{"compound": "La2Th3", "space_group": "R-3m", "method": "r2SCAN+rVV10", "shear modulus [GPa]": 29.7, "Young's modulus [GPa]": 71.5}
{"compound": "Fe2P-type Pt2Ge", "method": "r²SCAN", "shear modulus [GPa]": 33, "Young's modulus [GPa]": 94}
{"compound": "Ac2Cu2O5", "space_group": "P4_2/m, tetragonal", "method": "r2SCAN+U", "shear modulus [GPa]": 49, "Young's modulus [GPa]": 131}
{"compound": "Mg2SiB48C2", "space_group": "C222, orthorhombic", "method": "r²SCAN", "shear modulus [GPa]": 218, "Young's modulus [GPa]": 490}
{"compound": "BeSiBN3", "space_group": "C222, orthorhombic", "method": "r²SCAN", "shear modulus [GPa]": 237, "Young's modulus [GPa]": 558}
{"compound": "LiCa2CuNi6O16", "space_group": "P1, triclinic", "method": "r2SCAN+U", "shear modulus [GPa]": 47, "Young's modulus [GPa]": 119}
{"compound": "MnCu2", "space_group": "Pmma, orthorhombic", "method": "r²SCAN", "shear modulus [GPa]": 51, "Young's modulus [GPa]": 136}
{"compound": "ScMoO3", "space_group": "R3c, rhombohedral", "method": "r2SCAN+U", "shear modulus [GPa]": 75, "Young's modulus [GPa]": 199}
{"compound": "MoCo2Pt", "space_group": "I-4m2, tetragonal", "method": "r²SCAN", "shear modulus [GPa]": 110, "Young's modulus [GPa]": 284}
{"compound": "Fr4MnCl6", "space_group": "R-3c, rhombohedral", "method": "r2SCAN+U+rVV10", "shear modulus [GPa]": 9, "Young's modulus [GPa]": 23}
{"compound": "Hf6MnBi2", "space_group": "P-62m, hexagonal", "method": "r²SCAN", "shear modulus [GPa]": 56, "Young's modulus [GPa]": 143}
{"compound": "AgAt", "space_group": "F-43m, cubic", "method": "r2SCAN+rVV10", "shear modulus [GPa]": 4, "Young's modulus [GPa]": 10}
{"compound": "Ca2SnI3", "space_group": "R-3m, rhombohedral", "method": "r2SCAN+rVV10", "shear modulus [GPa]": 10, "Young's modulus [GPa]": 24}
{"compound": "KZnSb", "space_group": "P63/mmc", "method": "r2SCAN+rVV10", "shear modulus [GPa]": 22, "Young's modulus [GPa]": 54}
{"compound": "YScV2Ge2", "space_group": "I4mm, tetragonal", "method": "r²SCAN", "shear modulus [GPa]": 60, "Young's modulus [GPa]": 148}
{"compound": "TiMnSi", "space_group": "Pnma", "method": "r²SCAN", "shear modulus [GPa]": 99, "Young's modulus [GPa]": 238}